Computed values

Compound  System  Theory  Remark  Binding energy per atom relative to isolated adatoms (positive = bound) [eV]
a 5-atom Au cluster on bare Si(100), with buckled dimers (p(2×2))  lowest form found, unreacted with the surface  r²SCAN+rVV10  this method missed its lab check; may include a change of the surface itself  0.08